aqueous-phase [Te(C₆H₅O₇)(OH)₄]−, octahedral, singlet, ligand bound by 1 alcohol O and 1 carboxyl O, protonated at carboxyl O; ligand, in any protonation state: citrate by B3LYP-D4/C-PCM with no outer waters → bond length from Te to the ligand's alcohol O 1.972 Å, bond distance between the tellurium centre and the carboxyl O donor atom 2.047 angstrom, shortest Te–OH bond length 1.937 angstrom, max. tellurium–hydroxide bond length r(Te–OH) 1.974 angstrom